Calculated properties

DFT (r2SCAN) gives diffusion of the pair of substitutional Pd and a vacancy on Ni sites along the Σ3 (112)[1-10] symmetric tilt grain boundary in CsCl-type NiAl (remark: not checked against measurements) a segregation energy from the same defect in bulk NiAl (negative if bound) of -0.27 eV.